Computed values

crystal  space group  functional  result
Ba₂Au₆GeSb  C2/m, #12  DFT-r2SCAN  volume-specific absorption cross-section σ_abs/V of a small sphere in H₂O (400–700 nm) 24 μm²/μm³; volume-specific absorption cross-section σ_abs/V of a small sphere in H₂O (700–1350 nm) 5.1 μm²/μm³
CuPt3O6  Cmmm  r2SCAN+U  plasma frequency ωp 1.87 eV; RMS Fermi velocity 3.07 ×10⁵ m/s; product of electrical resistivity ρ and carrier mean free path λ 45.7 ×10⁻¹⁶ Ω m²; minimum plasma frequency 0.93 eV; highest plasma frequency ωp in any direction 2.89 eV; electrical resistivity times electron mean free path (ρ·λ) for transport along the best axis 21.6 ×10⁻¹⁶ Ω m²
LaBiAl₂O₆  Imm2, #44  DFT-r2SCAN  pressure derivative of the band gap -14.9 meV/GPa; calculated V(dE_g/dV) 2.46 eV; bulk modulus −V(∂P/∂V) 165 GPa
ordered ZrAs₀.₅P₀.₅  R3m, #160  DFT-r2SCAN  n(P 3p) per atom summed over filled states 3.7; centroid of the occupied P 3p PDOS (EF = 0) -4.21 eV
LaRu₂SiP  I4mm, #107  DFT-r2SCAN  elastic constant C11 298 GPa; elastic constant C12 117 GPa; elastic constant C13 73.2 GPa; elastic constant C33 131 GPa; elastic constant C44 91.1 GPa; elastic constant C66 137 GPa
Pt₂TeS₆  P3̄1m, #162  r2SCAN+rVV10  lightness in the CIE L*a*b* color space 73; CIE 1976 a* coordinate 0.00; colour coordinate b* -3; C*ab 3
MoB₂O₆  Ibam, #72  DFT-r2SCAN  splitting of the top two valence bands 0.13 eV
Hg₁₁Ga₄P₄Cl₁₆  C2/m, #12  r2SCAN+rVV10  average Bader volume per Hg atom 29.5 Å^3; average Bader volume per Ga atom 10.8 Å^3; average Bader volume per P atom 21.1 Å^3; average Bader volume per Cl atom 32.9 Å^3
CrSbSe  P2₁3, #198  DFT-r2SCAN  n(Se 4p) per atom summed over filled states 4.6; normalized first moment of the occupied Se 4p projected density of states about the VBM -3.42 eV
Fe₃RhAs₈  P2/m, #10  DFT-r2SCAN  resistivity × MFP, worst axis 180 ×10⁻¹⁶ Ω m²; transport spin polarisation 11 %
SrPdAuSn2  I-4m2  DFT-r2SCAN  ρ 8.47 g/cc
NaLuP₂S₆  P1̄, #2  r2SCAN+SOC  SOC-corrected r2SCAN band gap 2.90 eV